DFT results

EuO (Fm-3m); r²SCAN+rVV10; lattice constant a: 5.021 Å [expt.: a = 5.14 Å (fcc)]